{"compound": "Y2MnIr4Si3", "space_group": "P-4m2", "system": "Zr substituting for Y, 1 in 8", "method": "PBEsol", "remark": "not the ground state", "substitution energy [eV]": 0.63}
{"compound": "(100) Ba2HgSb2 surface", "space_group": "Cmc2_1", "system": "4.9 Å film", "method": "HSE06", "theoretical band gap [eV]": 1.57}
{"compound": "Ba3In2O5Se", "space_group": "P4/mmm", "system": "neutral Ba interstitial, 33-atom cell, from the pure elements", "method": "r2SCAN", "formation energy [eV]": 4.30}
{"compound": "In4NP2As", "space_group": "Cm", "system": "(010) surface, 4.0 Å film", "method": "PET-MAD-S 1.6 (machine-learned potential)", "surface energy [J/m²]": 0.51}
{"compound": "monoclinic Cu2SiS3", "system": "tin substituting for silicon (Sn(Si)), 1 in 6", "method": "PBEsol+D3", "remark": "doubtful: it includes the strain energy of another functional's geometry", "substitution energy [eV]": 1.03}
{"compound": "(001) Mg2PdSn2 surface", "space_group": "I4_1/amd", "system": "9.8 Å film", "method": "N12", "surface energy [J/m²]": 0.82}
{"compound": "(100) Fe3Pt4Ni2 surface", "space_group": "C2/m", "system": "11.8 Å film", "method": "r2SCAN", "remark": "doubtful: the result may have an error that comes from the set-up or the analysis", "largest spin moment on one atom [μB]": 3.387}
{"compound": "RhCo2Ni3Al6", "space_group": "P4mm", "system": "Pd substituting for Rh, 1 in 4", "method": "PBEsol", "lattice constant a [Å]": 2.859, "lattice constant c [Å]": 17.41, "mean distance from the doped site to its 14 nearest neighbours [Å]": 2.732, "change in volume per atom [%]": 0.257}
{"compound": "Sn3GeSi9C", "space_group": "Cm", "method": "HSE06", "energy of mixing from Ge4Si9C and Sn4Si9C in the Cm structure [meV/atom]": 7.717}
{"compound": "Mo5B3", "space_group": "Fmmm", "system": "sulfur substituting for boron (S(B)) (10-fold site), 1 in 12", "method": "SG4", "substitution energy [eV]": 0.64}
{"compound": "(010) BaNiGe surface", "space_group": "Pnma", "system": "4.2 Å film", "method": "r2SCAN", "surface energy [J/m²]": 1.09}
{"compound": "BaPdSbO6", "space_group": "P312", "system": "neutral H interstitial, 27-atom cell", "method": "r2SCAN", "largest shift of a host atom [Å]": 0.333}
{"compound": "Rh2Co3Ni", "space_group": "P3m1", "system": "(11-20) surface, 3.9 Å film", "method": "vdW-DF-cx", "density of states within about 0.2 eV of the Fermi level [states/eV per atom]": 1.711, "spin polarisation near the Fermi level [%]": -31.51, "largest spin moment on one atom [μB]": 1.938}
{"compound": "ScCuZrSe4", "space_group": "Imma", "system": "Y substituting for Sc, 1 in 4", "method": "PBEsol", "substitution energy [eV]": -0.23}
{"compound": "Cu3O2F2", "space_group": "P21/c", "system": "(010) surface, 6.0 Å film", "method": "r2SCAN", "remark": "doubtful: two programs disagree under PBEsol", "magnetic moment [μB per atom]": 0.43}
{"compound": "niobium(IV) selenide", "space_group": "P6_3/mmc", "system": "zinc substituting for niobium (Zn(Nb)) (site 1 of 2), 1 in 12", "method": "GFN1-xTB (tight binding)", "remark": "doubtful: it relaxed to a cell whose proportions differ from the given one's by over 8%", "density of states within about 0.4 eV of the Fermi level [states/eV per atom]": 1.041}
{"compound": "BaLaTe2", "space_group": "P4/mmm", "method": "r2SCAN", "density of states within about 0.4 eV of the Fermi level [states/eV per atom]": 0.568}
{"compound": "SrNi2Zn3", "space_group": "P6/mmm", "system": "cobalt substituting for nickel (Co(Ni)), 1 in 12", "method": "r2SCAN", "density of states within about 0.4 eV of the Fermi level [states/eV per atom]": 0.496}
{"compound": "MnGaAl", "space_group": "Amm2", "system": "molybdenum substituting for manganese (Mo(Mn)), 1 in 12", "method": "r2SCAN", "lattice constant a [Å]": 4.329, "lattice constant b [Å]": 5.292, "lattice constant c [Å]": 8.656, "mean distance from the doped site to its 10 nearest neighbours [Å]": 2.602, "change in volume per atom [%]": 1.771}
{"compound": "Mg2CdN2", "space_group": "I4/mmm", "method": "PBEsol", "volume [Å³ per atom]": 12.8}
{"compound": "Rb3OI", "space_group": "Pm-3m", "system": "Se substituting for I, 1 in 8", "method": "r2SCAN", "net spin moment of the cell [μB]": 1, "largest spin moment on one atom [μB]": 0.139}
{"compound": "TaRuCuPt3", "space_group": "R3m", "method": "HSE03", "theoretical band gap [eV]": 0.00}
{"compound": "O1-nickel(IV) oxide", "system": "arsenic substituting for oxygen (As(O)), 1 in 18", "method": "HSE06+D3(BJ)", "remark": "doubtful: a missing or small moment may come from starting with too little spin, or none", "theoretical widest gap near the Fermi level [eV]": 0.863, "theoretical gap between filled and empty levels [eV]": 0.000}
{"compound": "SrGa6", "space_group": "P4/mmm", "system": "neutral strontium self-interstitial (Sr(i)), 28-atom cell, Sr-rich", "method": "PET-OMAD-S (machine-learned potential)", "formation energy [eV]": 3.02}
{"compound": "TiTaO4", "space_group": "P21/c", "system": "neutral Ti vacancy, 36-atom cell, from the pure elements", "method": "SevenNet-l3i5 (machine-learned potential)", "formation energy [eV]": 2.62}
{"compound": "GdSI", "space_group": "Pmmn", "method": "rVV10+SOC", "theoretical band gap [eV]": 1.11}
{"compound": "(010) Ag2SiTe3 surface", "space_group": "Cmc2_1", "system": "7.6 Å film", "method": "HSE06", "surface energy [J/m²]": 0.16}
{"compound": "IrCoPtAl", "space_group": "P4mm", "method": "SCAN+rVV10", "density of states within about 0.2 eV of the Fermi level [states/eV per atom]": 0.521, "mean Fermi velocity [10⁵ m/s]": 4.399, "spin polarisation near the Fermi level [%]": -34.68, "largest spin moment on one atom [μB]": 2.193}
{"compound": "Ti4RhPd", "space_group": "P4/mmm", "system": "neutral Ti vacancy (next to 1 Pd, 4 Rh and 9 Ti), 54-atom cell, from the pure elements", "method": "r2SCAN", "remark": "doubtful", "formation energy [eV]": 3.50}
{"compound": "(100) GaAl2AsSb2 surface", "space_group": "I-4m2", "system": "10.6 Å film", "method": "HSE06", "electron affinity [eV]": 4.12}
{"compound": "Sc5Pt4Sn", "space_group": "P4/mmm", "method": "PBEsol", "density of states within about 0.2 eV of the Fermi level [states/eV per atom]": 0.644}
{"compound": "Y2P2TeSe", "space_group": "P-1", "method": "r2SCAN", "theoretical band gap [eV]": 0.00}